| crystal | symmetry | system | theory | volume [Å³ per atom] |
|---|---|---|---|---|
| Al2B4N3As3 | Amm2 | - | rVV10 | 15.3 |
| TiSiGe | Amm2 | +0.75% biaxial strain in the (010) plane | HISS | 14.9 |
| Cd₃Pb₂Se₅ | Imm2 | - | PET-OMAD-S (machine-learned potential) | 31.5 |
| CdSn₃Se₄ | R-3m | - | MACE-MPA-0 (machine-learned potential) | 26.7 |